According to r2SCAN+D3(BJ), LaNaO₄Sn (P4/nmm, #129) has a volume of 14.4 Å³ per atom. According to MACE-MPA-0 (machine-learned potential), Co₂GaLiO₄ (I-42m, #121) (remark: not the ground state) has a lowest optical phonon at the zone centre (negative if imaginary) of 151.0 cm⁻¹. At the DFT (r2SCAN) level, AsBeK₂PRb₂ (R3m, #160) (-3% uniaxial strain along [11-20], other dimensions held) shows a static dielectric constant of 7.5. According to DFT-LDA, CuInSb (F-43m, #216) has a bulk modulus of 79 GPa.